First-principles data

the reaction RuCl2(CO)3* → RuCl2(CO)2* + CO* on Al/Ru-terminated RuAl(110) | rev-vdW-DF2 (remark: the barrier may be too low, as DFT didn't follow the whole path; it probably has a faster way to split) | Ru-C distance in the transition state (breaking bond): 2.65 Å | magnitude of the transition state's imaginary frequency (rigid slab): 147 cm-1 | net Bader charge on the adsorbate in the transition state: -2.15 e | zero-point correction to the forward barrier: -0.01 eV